DFT results

| Crystal | Space group | Functional | Result |
|---|---|---|---|
| PdU₂S₄ | No. 43 | r2SCAN | effective density of states for holes at T = 300 K 1.1e+20 per cm³; separation of the two highest valence bands in the VBM spin channel 0.14 eV; ΔE to VB top of opposite spin 0.11 eV |
| Y₂PdGe₃ | No. 69 | r2SCAN | bulk resistivity times mean free path along the axis where the product is largest 28.4 ×10⁻¹⁶ Ω m² |